{"formula": "SeO2", "sg": "P42/mbc", "xc": "HSE06+D3(BJ)", "lowest photon energy hν with α ≥ 10 μm⁻¹ [eV]": 5.447, "reflectance at 589 nm [%]": 11.32, "refractive index at a wavelength of 589 nm": 2.014, "k at 589 nm": 0.000, "refractive index at a wavelength of 193 nm": 2.789, "k at 193 nm": 1.145, "expt.": "refractive index = 1.76 (at 589 nm)"}
{"formula": "Pb2Hf2ZrO8", "sg": "C2/m", "xc": "MGGAC", "lowest photon energy hν with α ≥ 10 μm⁻¹ [eV]": 4.324, "reflectance at 589 nm [%]": 13.52, "refractive index at a wavelength of 589 nm": 2.163, "k at 589 nm": 0.000, "refractive index at a wavelength of 193 nm": 2.567, "k at 193 nm": 1.230}